{"compound": "Sr2CaAg2O5", "space_group": "Immm", "method": "r2SCAN+rVV10", "volume [Å³ per atom]": 14.5}
{"compound": "BaBiCdP", "space_group": "I4/mmm", "method": "r2SCAN+rVV10", "volume [Å³ per atom]": 29.2}
{"compound": "H2Se3Ti", "space_group": "P21", "method": "r2SCAN+D4", "volume [Å³ per atom]": 22.4}
{"compound": "BeNO2P", "space_group": "Cc", "method": "DFT (r2SCAN)", "volume [Å³ per atom]": 10.2}
{"compound": "CdRhZn", "space_group": "P4/mmm", "method": "DFT (r2SCAN)", "volume [Å³ per atom]": 18.6}
{"compound": "aluminum monotelluride (AlTe)", "space_group": "P63/mmc", "method": "vdW-DF3-opt2", "volume [Å³ per atom]": 31.1}
{"compound": "HLuNiP", "space_group": "P4/nmm", "method": "DFT (r2SCAN)", "volume [Å³ per atom]": 12.2}
{"compound": "K2NiSb2", "space_group": "Cmcm", "method": "r2SCAN+rVV10", "volume [Å³ per atom]": 30.4}
{"compound": "HSTa", "space_group": "P-3m1", "method": "DFT (r2SCAN)", "volume [Å³ per atom]": 14.0}
{"compound": "chalcopyrite-type zinc tin antimonide", "method": "hybrid DFT (HSE06)", "volume [Å³ per atom]": 31.7}
{"compound": "Al2Ba2GeSi", "space_group": "P-6m2", "method": "DFT (r2SCAN)", "volume [Å³ per atom]": 28.2}
{"compound": "Pd2SSe2", "space_group": "Cmc21", "method": "r2SCAN+rVV10", "volume [Å³ per atom]": 25.8}